Simulation summary

As28 K1 Sc35 Te14 (space group P-3) was studied in r2SCAN, where its volume equals 25.4 Å³ per atom.
Ga1 Na1 O6 Si2 (space group I4₁/a) was studied in r2SCAN, where its formation energy equals -2.65 eV per atom.
The (010) surface of Ag1 Cd3 O12 P3 Pd1 (space group C2/c) (slab: large) was studied in the study of adsorption in HSE06 (starting from r2SCAN+rVV10's structures), where its adsorption energy of CO by HSE06 equals -0.30 eV.
Within r2SCAN, As1 Li4 Sb3 Sr4 (space group Pmc2₁) is found to have a bulk modulus of 37 GPa.
The (310) surface of TiMo (space group Pm-3m) was studied in r2SCAN, where its work function equals 3.72 eV.
Gd₃Al₅O₁₂ garnet was studied in r2SCAN+U ΔSCF, scaled to measurement, where its estimated energy of Ce³⁺'s lowest 4f-5d absorption equals 2.52 eV.
The (001) surface of Al3 Cu1 P2 Se2 (space group P-4m2) was studied in r2SCAN, where its ionization energy equals 6.09 eV.
The (311) surface of α-Ce was studied in r2SCAN, where its surface energy equals 1.22 J/m².
B2 Fe1 (space group P2₁3) was studied in r2SCAN, where its magnetic moment equals 0.00 μB per atom.
The (10-11) surface of As4 Ge3 Nb6 Ni16 (space group R-3m) (spin-paired calculation) was studied in r2SCAN, where its surface energy equals 1.73 J/m².
The (31-2) surface of Fe8 Ga1 (space group C2/m) was studied in r2SCAN, where its surface energy equals 2.32 J/m².
Ca1 Cu5 O12 V2 (space group Pn-3) was studied in r2SCAN, where its shear modulus equals 83 GPa and its Young's modulus equals 219 GPa.